First-principles data

## clean Al(100) surface after addition of 9.4 F/nm², recoil ejection of AlF from the surface, kick along the outward normal to the group AlF as a whole, which has 4 Al-F bonds to the surface and whose Al lies 2.09 Å below the highest atom, 1.27 nm² cell at 0 K, one trajectory after a recoil of 10.63 eV, the departing fragment being the kicked atoms with any ligands that hung on them, less any that have broken away
r2SCAN molecular dynamics results
remark: may be off, as the trajectory didn't conserve energy well
magnetic moment within the departing fragment's atomic spheres (at 93.62 fs): 0.27 μB
magnetic moment within the departing fragment's atomic spheres (at 117.09 fs): 0.31 μB
magnetic moment within the departing fragment's atomic spheres (at 146.97 fs): 0.30 μB
magnetic moment within the departing fragment's atomic spheres (at 177.29 fs): 0.26 μB
magnetic moment within the departing fragment's atomic spheres (at 209.41 fs): 0.28 μB
magnetic moment within the departing fragment's atomic spheres (at 268.2 fs): 0.28 μB